- FePS4, freestanding sheet, in the unit cell of NiPS4: PBE work function Φ 5.2 eV